DFT results

Calculations on cubic Cr3B7O13Cl with r2SCAN+U yield an electrons per atom (filled shells, Cl 3p) of 5.7 and a band centre from the valence band top (filled shells, Cl 3p) of -2.92 eV.
With DFT (r2SCAN), we obtain for tetragonal promethium dysprosium vanadium oxide PmDyV2O8 (I-4m2) a nearest neighbours (V–O) of 1.71 Å, a nearest neighbours (Dy–O) of 2.33 Å and a nearest neighbours (Pm–O) of 2.36 Å.
With DFT (r2SCAN), we obtain for CaYCuAg (F-43m) a states at the Fermi level per eV per atom of its element (Ca 3d) of 0.55, a states at the Fermi level per eV per atom of its element (Y 4d) of 1.21, a states at the Fermi level per eV per atom of its element (Cu 3d) of 0.11 and a states at the Fermi level per eV per atom of its element (Ag 4d) of 0.062.
With DFT (r2SCAN), we obtain for CaLaMg2Au4 (P4/mmm) a mean Bader basin volume (Ca) of 12.6 Å³, a mean Bader basin volume (La) of 20.6 Å³, a mean Bader basin volume (Mg) of 7.6 Å³ and a mean Bader basin volume (Au) of 31.7 Å³.